Calculated properties

| formula | space group | method | result |
|---|---|---|---|
| RbMnCl<sub>4</sub> | No. 148 | r2SCAN+U | net magnetic moment μ 0.67 μB per atom |
| TiBeB | No. 63 | DFT (PBE) | ρ 3.61 g cm⁻³; cohesive energy per atom 5.50 eV/atom; density of states at the Fermi energy 0.53 per eV per atom |